## ZnInGaO4 [R3m], Nb on Ga's site, ordered model, charge +2, no free-carrier scattering, 1e20 defects/cm³, averaged over directions
r2SCAN + T-matrix and Boltzmann transport results
remark: this method missed its lab check on dopants that give free carriers; the defect's scattering is probably a little low; the real, disordered material conducts heat much less well; probably a little high, from the phonon mesh
relative reduction in κ_ph (300 K): 11 %
increase in thermal resistivity at 300 K: 4.9 m K/kW

## 4H-SiC [P6_3mc, hexagonal], Ir atom occupying a Si lattice site, 4H polytype, Si(h) site, q = +1, no phonon-carrier scattering, defect concentration 1×10²⁰ cm⁻³, directionally averaged
r2SCAN + T-matrix and Boltzmann transport results
remark: this method missed its lab check on dopants that give free carriers; the defect's scattering is probably a little low
relative reduction in κ_ph (300 K): 68 %
increase in thermal resistivity at 300 K: 4.9 m K/kW

## 2H-AlN, Cl atom occupying a N lattice site, defect charge +2, conc. 1E20 cm-3, w/o free-carrier scattering, directional avg.
HSE06 (partly with r2SCAN force constants) + T-matrix and Boltzmann transport results
remark: the same calculation in r2SCAN missed its lab check on dopants that give free carriers; the defect's scattering is probably a little low
relative reduction in κ_ph (300 K): 51 %
increase in thermal resistivity at 300 K: 3.0 m K/kW

## B4 ZnO, Ge atom occupying a Zn lattice site, defect charge +2, conc. 1E20 cm-3, w/o free-carrier scattering, directional avg.
HSE06 (partly with r2SCAN force constants) + T-matrix and Boltzmann transport results
remark: the same calculation in r2SCAN missed its lab check on dopants that give free carriers; the defect's scattering is probably a little low
relative reduction in κ_ph (300 K): 23 %
increase in thermal resistivity at 300 K: 5.4 m K/kW

## cubic BAs [F-43m], Sb on As's site, neutral, 1e20 defects/cm³
HSE06 (partly with r2SCAN force constants) + T-matrix and Boltzmann transport results
remark: the same calculation in r2SCAN missed its lab check
relative reduction in κ_ph (300 K): 85 %
increase in thermal resistivity at 300 K: 3.6 m K/kW

## zinc-blende Ge0.5Si0.5, C atom occupying a Ge lattice site, ordered structure, neutral charge state, defect concentration 1×10²⁰ cm⁻³
r2SCAN + T-matrix and Boltzmann transport results
remark: this method missed its lab check; the real, disordered material conducts heat much less well
relative reduction in κ_ph (300 K): 42 %
increase in thermal resistivity at 300 K: 5.6 m K/kW

## diamond cubic Si [Fd-3m], S on Si's site, charge +2, no free-carrier scattering, 1e20 defects/cm³
HSE06 (partly with r2SCAN force constants) + T-matrix and Boltzmann transport results
remark: the same calculation in r2SCAN missed its lab check on dopants that give free carriers; from a small supercell, whose images affect the defect strongly
relative reduction in κ_ph (300 K): 23 %
increase in thermal resistivity at 300 K: 1.8 m K/kW

## MgO [Fm-3m, cubic], Fe in an interstitial position, defect charge +2, spin moment 4 μ_B, concentration 1·10²⁰ cm⁻³, neglecting scattering by free electrons and holes
PBEsol (partly with r2SCAN force constants) + T-matrix and Boltzmann transport results
remark: the same calculation in r2SCAN missed its lab check on dopants that give free carriers; the defect's scattering is probably a little low; leaves out scattering by the defect's spin or reorientation
relative reduction in κ_ph (300 K): 43 %
increase in thermal resistivity at 300 K: 14 m K/kW

## zinc-blende InP [F-43m, cubic], Cd atom occupying an In lattice site, 1E20 defects/cc, defect charge -1, free-carrier scattering off
HSE06 (partly with r2SCAN force constants) + T-matrix and Boltzmann transport results
remark: the same calculation in r2SCAN missed its lab check on dopants that give free carriers; the defect's scattering is probably a little low
relative reduction in κ_ph (300 K): 30 %
increase in thermal resistivity at 300 K: 6.0 m K/kW

## cubic AlP, H in an interstitial position, 1E20 defects/cc, defect charge +1, free-carrier scattering off
r2SCAN + T-matrix and Boltzmann transport results
remark: this method missed its lab check on dopants that give free carriers; the defect's scattering is probably a little low; rough, as an atom is too loosely held to be harmonic
relative reduction in κ_ph (300 K): 63 %
increase in thermal resistivity at 300 K: 16 m K/kW

## β-Si3N4, Er atom occupying a Si lattice site, defect charge -1, conc. 1E20 cm-3, w/o free-carrier scattering, directional avg.
r2SCAN + T-matrix and Boltzmann transport results
remark: this method missed its lab check on dopants that give free carriers; the defect's scattering is probably a little low; this method makes the pure crystal's conductivity far too high; a defect's relative effect may be much too large
relative reduction in κ_ph (300 K): 76 %

## bixbyite In2O3 [Ia-3], Ni on In's site, S6-symmetric In site, charge +1, no free-carrier scattering, 1e20 defects/cm³
r2SCAN + T-matrix and Boltzmann transport results
remark: this method missed its lab check on dopants that give free carriers; the defect's scattering is probably a little low; the change in the bonds probably reaches beyond the atoms calculated
relative reduction in κ_ph (300 K): 7.3 %
increase in thermal resistivity at 300 K: 5.9 m K/kW

## diamond-cubic Ge [Fd-3m, cubic], C on a lattice site, neutral point defects, number density 1·10²⁰ cm⁻³
r2SCAN + T-matrix and Boltzmann transport results
remark: this method missed its lab check
relative reduction in κ_ph (300 K): 22 %
increase in thermal resistivity at 300 K: 4.8 m K/kW

## zinc-blende GaAs [F-43m], interstitial H, charge -1, no free-carrier scattering, 1e20 defects/cm³
PBEsol (partly with r2SCAN force constants) + T-matrix and Boltzmann transport results
remark: the same calculation in r2SCAN missed its lab check on dopants that give free carriers; the defect's scattering is probably a little low; from a small supercell, whose images affect the defect strongly
relative reduction in κ_ph (300 K): 44 %
increase in thermal resistivity at 300 K: 22 m K/kW

## α-Al2O3, Zn in an interstitial position, defect charge +2, conc. 1E20 cm-3, w/o free-carrier scattering, directional avg.
r2SCAN + T-matrix and Boltzmann transport results
remark: this method missed its lab check on dopants that give free carriers; the defect's scattering is probably a little low
relative reduction in κ_ph (300 K): 26 %
increase in thermal resistivity at 300 K: 8.9 m K/kW

## β-Ga2O3, Si atom occupying a Ga lattice site, Ga_tet site, +1 charge state, n_def = 1×10²⁰ cm⁻³, scattering by free carriers not included, isotropic average
PBEsol (partly with r2SCAN force constants) + T-matrix and Boltzmann transport results
remark: the same calculation in r2SCAN missed its lab check on dopants that give free carriers; the defect's scattering is probably a little low; probably a little high, from the phonon mesh
relative reduction in κ_ph (300 K): 10 %
increase in thermal resistivity at 300 K: 6.6 m K/kW

## AlSb [F-43m, cubic], As atom occupying a Sb lattice site, neutral point defects, number density 1·10²⁰ cm⁻³
PBEsol (partly with r2SCAN force constants) + T-matrix and Boltzmann transport results
remark: the same calculation in r2SCAN missed its lab check
relative reduction in κ_ph (300 K): 24 %
increase in thermal resistivity at 300 K: 7.8 m K/kW

## cubic BP, Cl atom occupying a P lattice site, 1E20 defects/cc, defect charge +2, free-carrier scattering off
r2SCAN + T-matrix and Boltzmann transport results
remark: this method missed its lab check on dopants that give free carriers
relative reduction in κ_ph (300 K): 64 %
increase in thermal resistivity at 300 K: 3.7 m K/kW

## wurtzite GaN [P63mc], Sb on Ga's site, charge +2, no free-carrier scattering, 1e20 defects/cm³, averaged over directions
r2SCAN + T-matrix and Boltzmann transport results
remark: this method missed its lab check on dopants that give free carriers; the defect's scattering is probably a little low
relative reduction in κ_ph (300 K): 37 %
increase in thermal resistivity at 300 K: 2.5 m K/kW

## monoclinic HfO2 [P2_1/c, monoclinic], V_O, fourfold-coordinated O site, +2 charge state, free-carrier scattering neglected, defect concentration 1×10²⁰ cm⁻³, directionally averaged
PBEsol (partly with r2SCAN force constants) + T-matrix and Boltzmann transport results
remark: the same calculation in r2SCAN missed its lab check on dopants that give free carriers; the defect's scattering is probably a little low; the host's anharmonic force constants fit less well than usual; a lower structure may have been missed; this charge state may not be the stable one
relative reduction in κ_ph (300 K): 21 %
increase in thermal resistivity at 300 K: 21 m K/kW

## B3 AlAs, Sb atom occupying an Al lattice site, neutral point defects, number density 1·10²⁰ cm⁻³
HSE06 (partly with r2SCAN force constants) + T-matrix and Boltzmann transport results
remark: the same calculation in r2SCAN missed its lab check; from a small supercell, whose images affect the defect strongly; the force constants are rough
relative reduction in κ_ph (300 K): 78 %
increase in thermal resistivity at 300 K: 35 m K/kW

## C [Fd-3m], Zn on C's site, charge -2, no free-carrier scattering, 1e20 defects/cm³
HSE06 (partly with r2SCAN force constants) + T-matrix and Boltzmann transport results
remark: the same calculation in r2SCAN missed its lab check on dopants that give free carriers; from a small supercell, whose images affect the defect strongly
relative reduction in κ_ph (300 K): 76 %
increase in thermal resistivity at 300 K: 1.2 m K/kW

## w-InN, Mg atom occupying an In lattice site, defect charge -1, conc. 1E20 cm-3, w/o free-carrier scattering, directional avg.
r2SCAN + T-matrix and Boltzmann transport results
remark: this method missed its lab check on dopants that give free carriers; the defect's scattering is probably a little low
relative reduction in κ_ph (300 K): 43 %
increase in thermal resistivity at 300 K: 6.4 m K/kW